First-principles data

A pair made of S at the O position and Al at the Hf position in monoclinic HfO2 (P2_1/c) (charge +3, at a 3-fold site of O, C1 symmetry, atom: the defect's S, with 2 O, 1 Al and 2 Hf as neighbours) was studied in DFT (r2SCAN), where its Einstein frequency along the stiffest axis (all other atoms fixed) equals 580 cm⁻¹, its middle principal Einstein frequency of the atom with the rest of the lattice held fixed equals 512 cm⁻¹ and its lowest vibrational wavenumber from the single-atom partial Hessian (all other atoms frozen) equals 401 cm⁻¹.

A pair made of Ca at the Ga position and B at the Ga position in wurtzite GaN (P6_3mc) (charge -1, Cs symmetry, atom: the defect's B, with 3 N as neighbours) was studied in DFT (r2SCAN) (remark: the structure may be metastable in r2SCAN), where its Einstein frequency along the stiffest axis (all other atoms fixed) equals 914 cm⁻¹, its middle principal Einstein frequency of the atom with the rest of the lattice held fixed equals 770 cm⁻¹ and its lowest vibrational wavenumber from the single-atom partial Hessian (all other atoms frozen) equals 525 cm⁻¹.

A pair made of Si at the Al position and La at the Al position in sapphire (Al2O3) (charge -1, C1 symmetry, atom: the defect's Si, with 3 O as neighbours) was studied in HSE06 at r2SCAN's lattice, where its Einstein frequency along the stiffest axis (all other atoms fixed) equals 603 cm⁻¹.

Within HSE06 at r2SCAN's lattice, a pair made of Mg at the Al position and B at the Al position in 2H-AlN (charge -1, C1 symmetry, atom: the defect's B, with 4 N as neighbours) is found to have an Einstein frequency along the stiffest axis (all other atoms fixed) of 718 cm⁻¹.

Within DFT (r2SCAN), a pair made of a C interstitial and vanadium at the Si position in 4H-SiC (4H polytype, charge +3, Cs symmetry, atom: the defect's C, with 2 C and 1 V as neighbours) is found to have an Einstein frequency along the stiffest axis (all other atoms fixed) of 1186 cm⁻¹, a middle principal Einstein frequency of the atom with the rest of the lattice held fixed of 723 cm⁻¹ and a lowest vibrational wavenumber from the single-atom partial Hessian (all other atoms frozen) of 488 cm⁻¹.

C at the B position in BN (F-43m) (charge +1, Td symmetry, atom: the defect's C, with 4 N as neighbours) was studied in PBEsol at r2SCAN's lattice, where its Einstein frequency along the stiffest axis (all other atoms fixed) equals 944 cm⁻¹.

A pair made of Si at the Y position and F at the O position in cubic Y2O3 (charge 0, C1 symmetry, atom: the defect's F, with 3 Y as neighbours) was studied in DFT (r2SCAN), where its Einstein frequency along the stiffest axis (all other atoms fixed) equals 400 cm⁻¹, its middle principal Einstein frequency of the atom with the rest of the lattice held fixed equals 268 cm⁻¹ and its lowest vibrational wavenumber from the single-atom partial Hessian (all other atoms frozen) equals 175 cm⁻¹.